orthorhombic F8 Mn1 Sn1 (Cmmm) was studied in r²SCAN+rVV10, where its net magnetization equals 0.00 μB per atom.
Within r²SCAN, cubic In2 Ir1 Rh1 (Fm-3m) is found to have a net magnetization of 0.00 μB per atom.
Within r²SCAN, shandite-type Rh3Pb2Se2 is found to have a net magnetization of 0.00 μB per atom.
SO2 (Aea2) was studied in r²SCAN+rVV10, where its net magnetization equals 0.00 μB per atom.
Within r²SCAN+rVV10, trigonal C1 I2 Zr2 (P-3m1) is found to have a net magnetization of 0.00 μB per atom.
Within r²SCAN+rVV10, tetragonal Ge1 Nb1 O4 (I4_1/a) is found to have a net magnetization of 0.00 μB per atom.
Within GGA-PBE, GdRu3Si2 (P6/mmm) is found to have a net magnetization of 1.07 μB per atom.
hexagonal Hg3 Rb1 Rh1 (P6_3/mmc) was studied in r²SCAN+rVV10, where its net magnetization equals 0.00 μB per atom.
Within r²SCAN+rVV10, rhombohedral As3 Ta4 Te2 (R3m) is found to have a net magnetization of 0.00 μB per atom.
monoclinic Au1 Co1 F8 (C2/m) was studied in r²SCAN+U, where its net magnetization equals 0.00 μB per atom.
Within HSE, cubic Li4 O4 Ti1 (P-43m) is found to have a net magnetization of 0.00 μB per atom.
rhombohedral F6 Ni1 Sr1 (R-3m) was studied in r²SCAN+U, where its net magnetization equals 0.00 μB per atom.
Within r²SCAN, SrSiN2 (P212121) is found to have a net magnetization of 0.00 μB per atom.
monoclinic Ge2 Ir2 Np1 (C2/m) was studied in r²SCAN, where its net magnetization equals 0.00 μB per atom.
cubic Ce1 Cl6 Cs2 (Fm-3m) was studied in GGA-PBE, where its net magnetization equals 0.00 μB per atom.
Within GGA-PBE, rhombohedral Cl6 Na3 Y1 (R-3) is found to have a net magnetization of 0.00 μB per atom.
Hf3Zr2Ge3 (P63/mcm) was studied in r²SCAN, where its net magnetization equals 0.00 μB per atom.
orthorhombic Bi1 Cu1 Se2 (Pnma) was studied in r²SCAN+rVV10, where its net magnetization equals 0.00 μB per atom.
Within r²SCAN+U+rVV10, NaVF3 (Pnma) is found to have a net magnetization of 0.00 μB per atom.
orthorhombic Al1 Hf3 N1 (Cmcm) was studied in r²SCAN, where its net magnetization equals 0.00 μB per atom.
monoclinic Bi2 O6 W1 (P2/c) was studied in HSE, where its net magnetization equals 0.00 μB per atom.
Within r²SCAN, rhombohedral Cr1 Fe2 O6 V1 (R3) is found to have a net magnetization of 0.00 μB per atom.
Within r²SCAN, rhombohedral N1 O2 Y1 Zr1 (R3m) is found to have a net magnetization of 0.00 μB per atom.
Within r²SCAN+rVV10, NbMo3Mn3 (P-6m2) is found to have a net magnetization of 0.00 μB per atom.
Within r²SCAN, hexagonal B6 Ta1 W1 (P6_3/mmc) is found to have a net magnetization of 0.00 μB per atom.
monoclinic Ca2 Fe1 Ga1 O6 (P2_1/c) was studied in GGA-PBE, where its net magnetization equals 0.00 μB per atom.
NbFe4Al5 (C2/m) was studied in GGA-PBEsol (remark: the magnetic order is undecided), where its net magnetization equals 0.00 μB per atom.
monoclinic Au1 Br6 Cu1 K2 (P2_1/c) was studied in r²SCAN, where its net magnetization equals 0.00 μB per atom.
rhombohedral Ca1 Li4 P2 (R-3m) was studied in r²SCAN, where its net magnetization equals 0.00 μB per atom.
monoclinic Co1 Li3 Ni2 O6 (C2/m) was studied in r²SCAN+U (remark: the magnetic order is undecided), where its net magnetization equals 0.00 μB per atom.
Within r²SCAN+D3, Na2LiVO4 (I-42m) is found to have a net magnetization of 0.00 μB per atom.
Within r²SCAN, low-temperature 4H-SrMnO3 is found to have a net magnetization of 0.00 μB per atom.